DFT results

LaGdCuO4 [I4mm, no. 107] was studied in DFT (PBE), where its formation energy per atom equals -2.65 eV/atom. Within DFT (PBE), Ag6ZnMg [P4/mmm, no. 123] is found to have a formation energy per atom of -0.10 eV/atom. Within PET-OMAD-S (machine-learned potential), GaAlAsSb [P3m1, no. 156] is found to have a formation energy per atom of -0.19 eV/atom. WSnS4 [P3m1] was studied in optB88-vdW (remark: doubtful: it includes the strain energy of another functional's geometry), where its formation energy per atom equals -0.51 eV/atom. Hf3V2N5 [Immm, no. 71] was studied in DFT (PBE) (remark: doubtful: it includes the strain energy of another functional's geometry), where its formation energy per atom equals -1.38 eV/atom. Zr3TiO8 [P-43m] was studied in MACE-MPA-0 (machine-learned potential), where its formation energy per atom equals -3.41 eV/atom. Within DFT-LDA, Ge2SbGaS5 [P3m1, no. 156] (remark: doubtful: it includes the strain energy of another functional's geometry) is found to have a formation energy per atom of -0.41 eV/atom. Within RPBE, L12 VPd3 (remark: not the ground state) is found to have a formation energy per atom of -0.23 eV/atom. Within DFT (PBE), CdZnSe2 [P3m1, no. 156] is found to have a formation energy per atom of -0.64 eV/atom. GST-124 [I-4m2, no. 119] was studied in DFT (r2SCAN), where its formation energy per atom equals 0.01 eV/atom. Experimentally, GeSb2Te4 (layered tetradymite-like, R-3m) has a formation enthalpy of -79.14 kJ/mol (298 K, silver-saturated, extrapolated from 455-505 K, EMF of galvanic cells). Li2TaPO6 [R3, no. 146] was studied in revPBE, where its formation energy per atom equals -2.09 eV/atom. Within DFT (PBE), Ba3La2Bi3 [P-4m2] is found to have a formation energy per atom of -0.59 eV/atom. Within MACE-MPA-0 (machine-learned potential), La3Ti2AlO9 [P-3m1] is found to have a formation energy per atom of -3.37 eV/atom. lanthanum orthotantalate [P-4m2, no. 115] was studied in WC (remark: doubtful: it includes the strain energy of another functional's geometry), where its formation energy per atom equals -3.04 eV/atom. Al2PAs [Cm, no. 8] was studied in rSCAN, where its formation energy per atom equals -0.71 eV/atom. TlNaSn2I6 [P4/mmm, no. 123] was studied in DFT (PBEsol), where its formation energy per atom equals -0.68 eV/atom. HgZn3S2Se2 [Cm] was studied in DFT (PBEsol), where its formation energy per atom equals -0.58 eV/atom. Ta4WNbC6 [P3m1, no. 156] was studied in PET-OMAD-S (machine-learned potential), where its formation energy per atom equals -0.53 eV/atom. calcite-type vanadium(III) borate was studied in DFT (PBEsol), where its formation energy per atom equals -2.39 eV/atom. LiYAgP2 [Pmmm, no. 47] was studied in vdW-DF-cx, where its formation energy per atom equals -0.73 eV/atom. Within DFT (PBE), Pb5SnS4Se2 [C2/m, no. 12] is found to have a formation energy per atom of -0.52 eV/atom. Within DFT-LDA, AgAu2Sn [F-43m, no. 216] is found to have a formation energy per atom of -0.03 eV/atom. Within DFT (PBEsol), TaVO5 [I4mm] (remark: doubtful) is found to have a formation energy per atom of -2.36 eV/atom. TiGe [P4/nmm, no. 129] was studied in revPBE, where its formation energy per atom equals -0.39 eV/atom. Mo3Nb3CN5 [P4mm, no. 99] was studied in AM05 (remark: doubtful: it includes the strain energy of another functional's geometry), where its formation energy per atom equals -0.83 eV/atom. Within vdW-DF2, silver plumbite [C2/c, no. 15] is found to have a formation energy per atom of -0.77 eV/atom. Within DFT (PBEsol), Ti3Ta3Al2C4 [P3m1, no. 156] is found to have a formation energy per atom of -0.76 eV/atom. Within DFT (PBE), 4H-carborundum is found to have a formation energy per atom of -0.27 eV/atom. In experiments on SiC (P63mc), the formation enthalpy is -66.6 kJ/mol, or -0.345 eV/atom (4H). LaScAl2O6 [I-42m, no. 121] was studied in DFT (PBE), where its formation energy per atom equals -3.16 eV/atom. Re2S3Se [P-3m1, no. 164] was studied in PBE+D3(BJ), where its formation energy per atom equals -0.31 eV/atom. Ag2Bi2S3Te3 [Cm, no. 8] was studied in DFT (PBE), where its formation energy per atom equals -0.03 eV/atom. Within DFT (r2SCAN), Ba2HfZrO6 [P4/mmm] is found to have a formation energy per atom of -3.63 eV/atom.